First-principles data

With rev-vdW-DF2, we obtain for Si3H8 adsorbed on Ni/Si-terminated NiSi(111) precovered with 1.7 CH2CHCH2 per nm² (1.16 nm² cell) a maximum Si-H bond length within the adsorbate of 1.51 angstrom and a Si–Si bond distance in the adsorbate of 2.35 angstrom.
With r2SCAN, we obtain for substitutional Al on an Si site at the coincidence interface between tetragonal MoSi2(110) and Ti(0001) (one solute atom per 0.71 nm², with Ti strained 2.8% and 2.5% to fit a 4:9 surface-cell match at 0.1° rotation) (remark: not checked against measurements; an idealized interface, with no sites tried inside the Ti; a lower structure may exist; the conductor would break within itself first) a free-surface segregation energy from a substitutional site in bulk MoSi2 (negative if bound), solute on the MoSi2 fracture surface of -0.24 eV.
Calculations on a Si atom (in ClSi; bonded to Cl, and to 4 W of the surface) of reacted SiCl2 (split into ClSi (on W) and Cl (on W)) on adsorbate-free W(110) (adsorbate coverage of 0.88 per nm²) with r2SCAN+rVV10 (remark: other products may be lower) yield a bond distance R(Si–Cl) of 2.05 angstrom, a smallest r(Si–W) to a substrate atom of 2.42 angstrom, a maximum Si–W bond distance to the substrate of 2.86 angstrom and a height above the topmost non-hydrogen atom of the adsorbate-free surface of 1.8 angstrom.
Calculations on a surface O atom (bonded to Si, and to Ge of the adsorbate; 0.7 Å below the adsorbate-free surface's top heavy atom; one of 2 alike) beside the adsorbed product of the step O-H* + O-GeF3* → (O)2GeF2* + HF (earlier: GeF4 binds at O-H and loses F as HF) on non-crystalline SiO2 carrying 4.1 OH per nm² of surface (adsorbate coverage of 0.69 per nm²) with HSE06 ΔSCF on r2SCAN+rVV10 geometries (remark: its lab check passed, but had no case like this; one small patch, and a learned potential made the glass; the surface is metastable, as it has a lower form; the product may have lower forms) yield an O 1s core-level binding energy (CLBE, from the surface's pre-adsorption vacuum level, aligned to one measured peak) of 538.57 eV and an O 1s chemical shift referenced to the substrate's own O 1s line of 0.40 eV.
With ωB97M-V//ωB97X-D3(BJ), we obtain for the reactant adduct in the vapor-phase protolysis step RhH2Cl + H2 → RhH3 + HCl (multiplicity: singlet) (remark: not checked against measurements) a H_rel (298 K, separated reactants as zero) of -97.7 kJ mol⁻¹.
With r2SCAN-D4//ωB97X-D3(BJ), we obtain for the pre-reactive complex of the abstraction Ta(CH3)3Cl2 + GeH3 → Ta(CH3)3Cl + GeH3Cl in the gas phase (doublet state) (remark: not checked against measurements; strong spin-orbit coupling is left out) a H_rel (298 K, separated reactants as zero) of -8.3 kJ mol⁻¹.
With r2SCAN+rVV10, we obtain for the band of the bend of CH bonded to two C and Ru (the 5th highest in wavenumber of 5 such; one mode per cell) at the reacting site after the step RuCp2 → C10H9Ru* + H* (RuCp2 dissociates at a C-H bond of a ring) on Ru(0001), with a quarter layer of O in hcp hollows (2×2) (supercell cross-section 1.0 nm²) (remark: such values missed their lab check in r2SCAN+rVV10; the product may have lower forms) a harmonic frequency of 806 cm^-1 and an ω_harm (D in place of H) of 612 cm^-1.
Calculations on interstitial Te in zinc-blende CdTe (F-43m) (net spin 0 μB at charge +2 and 1 μB at charge +1) with HISS (remark: the same atoms are lower as another defect; such values missed their lab check) yield an energy released on relaxing charge state +1 from the equilibrium geometry of charge state +2 to its own of 1.43 eV.